| crystal | symmetry | theory | harmonic mean of the directional hole effective masses [m0] |
|---|---|---|---|
| P₂S₃ | #62 | rev-vdW-DF2 | 0.639 |